First-principles data

DFT-r2SCAN gives FrCs<sub>2</sub>ScF<sub>6</sub> (I4/m) (remark: doubtful: the cell and its end members may not have kept one structure) an E<sub>mix</sub> (ref. Fr<sub>3</sub>ScF<sub>6</sub> and Cs<sub>3</sub>ScF<sub>6</sub>, both I4/m) of 8.349 meV per atom.